rhombohedral Ra2Ba6Pt3P3 in R3, no. 146 was studied in r²SCAN, where its E_f equals -1.00 eV/atom.

Within r²SCAN, cubic Ba2YVO6 in Fm-3m, no. 225 is found to have an E_f of -3.20 eV/atom.